First-principles data

Task: estimate the r2SCAN+rVV10 result for hexagonal Y6NiBi2 (space group P-62m).
Answer: number of electrons in occupied 6p states per Bi atom 3.8 and mean energy of the filled bismuth 6p states measured from the Fermi level -3.11 eV

Q: What does DFT-r2SCAN give for orthorhombic LiCuCO3 (space group Ibca)?
A: The mean Bader basin volume V_Bader of Li is 3.2 Å^3, the mean Bader basin volume V_Bader of Cu is 14.5 Å^3, the mean Bader basin volume V_Bader of C is 2.9 Å^3 and the mean Bader basin volume V_Bader of O is 14.4 Å^3.

Task: estimate the DFT-r2SCAN result for tetragonal CrMn2GaC (space group P4/mmm).
Answer: magnetic moment per atom 0.00 Bohr magnetons per atom

Task: estimate the DFT-r2SCAN result for α-BP3N6.
Answer: number of electrons in occupied 2p states per B atom 1.4, occupied B 2p band centre relative to the VBM -6.49 eV, number of electrons in occupied 3p states per P atom 1.5, occupied P 3p band centre relative to the VBM -6.95 eV, number of electrons in occupied 2p states per N atom 4.3 and occupied N 2p band centre relative to the VBM -4.30 eV